Simulation summary

BaIn(BF$_{4}$)F$_{2}$ in P1, electron carriers
functional: HSE06 + spin-orbit coupling
Seebeck coefficient S at T = 300 K and doping concentration 1e+18 cm⁻³: -470 μV/K
Seebeck coefficient S at T = 300 K and doping concentration 1e+19 cm⁻³: -275 μV/K
Seebeck coefficient S at T = 300 K and doping concentration 1e+20 cm⁻³: -107 μV/K
Seebeck coefficient S at T = 300 K and doping concentration 1e+21 cm⁻³: -39 μV/K

spinel ZnSc$_{2}$S$_{4}$
functional: DFT (r2SCAN)
dω_max/dP: 7.5 cm-1/GPa
Grüneisen parameter of the highest-frequency mode: 1.63
minimum phonon Gruneisen parameter with a low-frequency cutoff of 50 cm-1: -0.6
incompressibility: 82 GPa

ordered Hf$_{0.25}$Zr$_{0.75}$O$_{2}$ in P1
functional: DFT (r2SCAN)
remark: signs depend on the cell's orientation
linear electro-optic coefficient r$_{11}$: -0.26 pm/V
linear electro-optic coefficient r$_{13}$: 0.20 pm/V
linear electro-optic coefficient r$_{63}$: -0.15 pm/V
linear electro-optic coefficient r$_{62}$: 0.14 pm/V
linear electro-optic coefficient r$_{21}$: -0.13 pm/V
linear electro-optic coefficient r$_{51}$: 0.13 pm/V

ordered Mg$_{0.4}$Cd$_{0.2}$Zn$_{0.4}$Se in Imm2, holes
functional: HSE06 + spin-orbit coupling
Seebeck coefficient S at T = 900 K and doping concentration 1e+18 cm⁻³: 636 μV/K
Seebeck coefficient S at T = 900 K and doping concentration 1e+19 cm⁻³: 439 μV/K
Seebeck coefficient S at T = 900 K and doping concentration 1e+20 cm⁻³: 246 μV/K
Seebeck coefficient S at T = 900 K and doping concentration 1e+21 cm⁻³: 104 μV/K

Ti$_{2}$AlC in R-3m
functional: DFT (r2SCAN)
Tc with μ* = 0.10: 0.00 K
Tc with μ* = 0.16: 0.00 K

Ba3BP3O12 in Ibca
functional: DFT (r2SCAN)
electron Fröhlich coupling constant: 3.89
E$_{b}$ (electron polaron): 166 meV
polaron mass for electrons: 1.3 m₀
valence-band Fröhlich constant: 20.0
effective longitudinal optical phonon frequency: 40 meV

Pt(SO$_{4}$)$_{2}$ in C2/m, holes
functional: HSE06 + spin-orbit coupling
remark: The holes are so heavy that they may hop rather than move in bands, which the calculation assumes
Seebeck coefficient S at T = 600 K and doping concentration 1e+18 cm⁻³: 810 μV/K
Seebeck coefficient S at T = 600 K and doping concentration 1e+19 cm⁻³: 612 μV/K
Seebeck coefficient S at T = 600 K and doping concentration 1e+20 cm⁻³: 413 μV/K
Seebeck coefficient S at T = 600 K and doping concentration 1e+21 cm⁻³: 208 μV/K

catamarcaite Cu$_{6}$GeWS$_{8}$
functional: DFT (r2SCAN)
per cent change in a-axis length for a unit-cell volume change of 1 per cent: 0.35
percent change in lattice parameter c per 1% change in volume: 0.30

BaMg$_{2}$Sb$_{2}$ in P-3m1
functional: r2SCAN + spin-orbit coupling
remark: The undoped crystal's own electrons and holes change the coefficient by 10 μV/K or more up to 10¹⁸ per cm³ at 900 K, and the second set's often at heavier doping and lower temperature too. Those values hang on the gap, and on giving electrons and holes the same relaxation time. r2SCAN usually makes a gap too narrow. HSE06 gives these bands a gap of 1.14 eV
intrinsic S at T = 600 K (DOS scattering model): 361 μV/K
intrinsic S at T = 900 K (DOS scattering model): 195 μV/K

TeSe$_{2}$ in P-3m1, holes
functional: HSE06 + spin-orbit coupling
Seebeck coefficient S at T = 600 K and doping concentration 1e+18 cm⁻³: 23 μV/K
Seebeck coefficient S at T = 600 K and doping concentration 1e+19 cm⁻³: 311 μV/K
Seebeck coefficient S at T = 600 K and doping concentration 1e+20 cm⁻³: 274 μV/K
Seebeck coefficient S at T = 600 K and doping concentration 1e+21 cm⁻³: 127 μV/K

Ag$_{2}$SiS$_{3}$ in Cc, electron carriers
functional: r2SCAN + spin-orbit coupling
Seebeck coefficient S at T = 900 K and doping concentration 1e+18 cm⁻³: -456 μV/K
Seebeck coefficient S at T = 900 K and doping concentration 1e+19 cm⁻³: -262 μV/K
Seebeck coefficient S at T = 900 K and doping concentration 1e+20 cm⁻³: -103 μV/K

luzonite-type In$_{0.25}$Ga$_{0.75}$P
functional: r2SCAN + spin-orbit coupling
intrinsic carrier concentration n$_{i}$ at T = 900 K: 2.7e+15 cm^-3

SnHgAg2SeS3 in Cm
functional: r2SCAN+rVV10
mean on-site interatomic force constant (IFC) for Ag: 50 N/m
mean on-site interatomic force constant (IFC) for Hg: 63 N/m
mean on-site interatomic force constant (IFC) for Sn: 204 N/m
mean on-site interatomic force constant (IFC) for Se: 114 N/m
mean on-site interatomic force constant (IFC) for S: 123 N/m

Sr2InGaS5 in Cmc21
functional: DFT (r2SCAN)
phonon free energy F$_{ph}$(50 K): 33 meV/atom
phonon free energy F$_{ph}$(100 K): 29 meV/atom
phonon free energy F$_{ph}$(200 K): 10 meV/atom
phonon free energy F$_{ph}$(298 K): -19 meV/atom
phonon free energy F$_{ph}$(600 K): -151 meV/atom
phonon free energy F$_{ph}$(1000 K): -385 meV/atom

YIn$_{3}$S$_{6}$ in P2$_{1}$/m, holes
functional: HSE06 + spin-orbit coupling
maximum power factor per unit relaxation time (PF/τ) at 300 K: 9.8 ×10¹⁰ W/(m K² s)
maximum power factor per unit relaxation time (PF/τ) at 600 K: 15 ×10¹⁰ W/(m K² s)
maximum power factor per unit relaxation time (PF/τ) at 900 K: 17 ×10¹⁰ W/(m K² s)

Sr$_{6}$N$_{2}$Te$_{3}$ in R-3c
functional: r2SCAN+rVV10
remark: without LO-TO splitting
top zone-centre optical mode: 460 cm-1